Calculated properties

Within r2SCAN+rVV10, the tetragonal Ga2AsP(112) [zincblende (110)]/TiO2(112) (I41/amd) interface, lattice match 2 is found to have a work of separation of 0.249 J/m², a shortest distance across of 1.66 Å and an interface dipole of -0.719 eV.
the orthorhombic Si2CN4(100)/cubic ScNiSb(110) interface was studied in r2SCAN+rVV10 with HSE06 band edges, where its valence offset (film less substrate) equals -2.72 eV and its conduction offset (film less substrate) equals 2.68 eV.
a solid solution of titanium in copper at a temperature of 400 K was studied in r2SCAN meta-GGA, where its free energy of segregation to grain boundaries equals -0.446 eV, its segregation energy at the deepest site equals -0.527 eV and its volume added per dissolved atom equals 5.16 Å³.
Within r2SCAN+rVV10 with HSE06 band edges, the tetragonal NbPd3(112)/orthorhombic Si2N2O(100) interface (remark: this method failed a lab check: a barrier's change between two metals on one substrate) is found to have an electron barrier of 4.07 eV and a hole barrier of 2.59 eV.
Within r2SCAN meta-GGA, Al on amorphous Al2O3 (remark: a learned potential made the glass) is found to have a work function of the parted electrode of 4.17 eV and a unrelaxed work of separation of 1.59 J/m².
Within r2SCAN+rVV10, P6/mmm SrPd5(10-10) on Fm-3m Cu(100), fit 2 is found to have a work of separation of 3.34 J/m², a shortest distance across of 2.38 Å and a contact potential of 0.741 eV.
In0.25Ga0.75Sb/GaSb on In0.125Al0.875Sb(001) was studied in HSE06 + SOC, where its electron barrier from the first layer into the second equals 0.0862 eV, its hole barrier from the first layer into the second equals -0.0397 eV, its calculated first layer's gap equals 0.323 eV and its calculated second layer's gap equals 0.369 eV.
the hexagonal AlN(11-20)/monoclinic Lu2WO6(100) interface was studied in r2SCAN+rVV10, where its work of separation equals 1.57 J/m², its shortest distance across equals 1.79 Å and its interface dipole equals 1.10 eV.
Within r2SCAN+rVV10, Fm-3m Cu(110) on P63/mmc YCuO2(10-10) is found to have a shortest distance across of 1.96 Å and an interface dipole of 0.830 eV.
W(110)/baddeleyite-type HfO2(001) was studied in r2SCAN+rVV10 (remark: this method failed a lab check: a work of adhesion's change between two substrates), where its work of separation equals 2.19 J/m², its work of adhesion (at most twice the metal's surface energy) equals 2.19 J/m² and its contact angle equals 116 degrees.
Within r2SCAN+rVV10, P6/mmm YSi2(10-11) on P63mc MoN(10-11) is found to have a work of separation of 2.92 J/m², a shortest distance across of 2.43 Å and a contact potential of 0.307 eV.
Within r2SCAN+rVV10 with HSE06 band edges, R-3m NaErS2(10-14) on Fd-3m Si(110), fit 2 (remark: 4f levels left out) is found to have a valence offset (film less substrate) of -2.01 eV and a conduction offset (film less substrate) of 0.0106 eV.
the cubic Si(100)/scheelite-type CaWO4(001) interface was studied in r2SCAN+rVV10, where its work of separation equals 0.869 J/m², its shortest distance across equals 1.78 Å and its interface dipole equals 1.63 eV.
Within r2SCAN+rVV10, rhombohedral CdGa4As4S (R3m) is found to have a shear modulus of 40 GPa and a Young's modulus of 100 GPa.
the hexagonal K3P(0001)/cubic ZnS(110) interface was studied in r2SCAN+rVV10 with HSE06 band edges, where its valence offset (film less substrate) equals 3.21 eV and its conduction offset (film less substrate) equals 0.678 eV.
Within r2SCAN+rVV10 with HSE06 band edges, the hexagonal V2AlC(0001)/hexagonal MoSe2(0001) interface (remark: this method failed a lab check: a barrier's change between two metals on one substrate) is found to have an electron barrier of 0.556 eV and a hole barrier of 0.845 eV.
Within r2SCAN+rVV10 with HSE06 band edges, PtSSe/MoSeS bilayer (remark: this method failed a lab check: barrier for holes) is found to have a hole barrier from the lower sheet into the upper of -0.252 eV.
Within HSE06 with r2SCAN's spin-orbit shift, CdCl2/WSSe bilayer is found to have a calculated lower sheet's gap of 1.90 eV and a calculated upper sheet's gap of 5.39 eV.
Within r2SCAN with HSE06 band edges, RhSi on BP(001) (remark: this method failed a lab check: a barrier's change between two contacts on one III–V crystal; this method failed a lab check: a barrier's change between two nitrides or other such compounds on Si or Ge) is found to have an electron barrier of 1.31 eV and a hole barrier of 0.633 eV.
Within HSE06 + SOC, the In0.4375Ga0.5625P/In0.125Al0.75Ga0.125As heterojunction grown on In0.125Al0.875As(001) is found to have an electron barrier from the first layer into the second of 0.139 eV, a hole barrier from the first layer into the second of -0.00388 eV, a calculated first layer's gap of 1.79 eV and a calculated second layer's gap of 1.93 eV.
Within r2SCAN+rVV10 with HSE06 band edges, PtSeTe/PtSe2 bilayer is found to have an electron barrier from the lower sheet into the upper of 0.244 eV.
Within r2SCAN+rVV10 with HSE06 band edges, Ir(001)/SnO2(100) is found to have an electron barrier of 0.227 eV.
Within r2SCAN+rVV10, the hexagonal Zn(0001)/cubic Na2Se(111) interface (remark: this method failed a lab check: work of separation) is found to have a work of separation of 0.414 J/m².
monoclinic Y6C3Se2 (C2/m) was studied in r2SCAN meta-GGA, where its density equals 5.12 g/cm³, its energy above competing phases equals -1 meV/atom, its cohesive energy equals 5.92 eV/atom and its states at Fermi level equals 0.34 per eV per atom.
HgI2 on WS2 was studied in HSE06 with r2SCAN's spin-orbit shift, where its calculated lower sheet's gap equals 2.04 eV and its calculated upper sheet's gap equals 2.56 eV.
Within r2SCAN+rVV10 with HSE06 band edges, the cubic InSb(110)/cubic InP(110) interface is found to have a valence offset (film less substrate) of 0.528 eV and a conduction offset (film less substrate) of -0.765 eV.
Within r2SCAN+rVV10, Pm-3m NbIr3(111) on Pm-3m TaIr3(111) is found to have a work of separation of 6.57 J/m², a shortest distance across of 2.72 Å and a contact potential of -0.0789 eV.
Within HSE06 with spin-orbit coupling where it matters, at 300 K, trigonal AlGeTe3 (P-31m) is found to have a density-of-states mass of the electrons in HSE06 of 0.49 mₑ.
Within r2SCAN+rVV10, the tetragonal Cu2ZnGeSe4(001)/hexagonal MoSe2(0001) interface is found to have a work of separation of 0.363 J/m², a shortest distance across of 2.49 Å and an interface dipole of 0.350 eV.
cubic LiTiAl6 (Fm-3m) was studied in r2SCAN meta-GGA, where its magnetic moment equals 0.00 μB/atom.
Within r2SCAN+rVV10, the rhombohedral LaCuO2(11-20)/yellow TlI(001) interface, lattice match 2 is found to have a work of separation of 0.646 J/m², a shortest distance across of 2.49 Å and an interface dipole of -1.09 eV.
the hexagonal Mg(10-10)/hexagonal Ba4Ta2O9(0001) interface was studied in r2SCAN+rVV10, where its shortest distance across equals 3.73 Å and its interface dipole equals 0.640 eV.